First-principles data

Formula  Space group  System  Method  Remark  Isotropic component of the ¹⁷⁷Hf hyperfine tensor [MHz]  Dipolar ¹⁷⁷Hf hyperfine coupling constant T (A∥ = a_iso + 2T) [MHz]
ferroelectric orthorhombic hafnium(IV) oxide  -  Sr–vacancy defect pair (Sr_Hf–Vac_O), charge +1, spin 1/2, on the O site with 3 Hf at a mean 2.10 Å, about C1 symmetry, nucleus: Hf with 8 O at 2.05 to 2.81 Å, 2.81 Å from the atom with the most spin  r2SCAN on HSE06 geometries  this charge is never the stable one; the electron may be partly the host's own; the isotropic part lacks core polarization  -8.34  -0.36
hafnium zirconate (HfZrO4)  #7  Ga–vacancy defect pair (Ga_Hf–Vac_O), polar orthorhombic phase, Hf and Zr in alternate (001) planes, charge +2, spin 1/2, on the O site with 2 Hf and 1 Zr at a mean 2.11 Å, about C1 symmetry, nucleus: Hf with 7 O at 2.01 to 2.41 Å, 2.41 Å from the atom with the most spin  r2SCAN on HSE06 geometries  the isotropic part lacks core polarization  -9.57  -0.68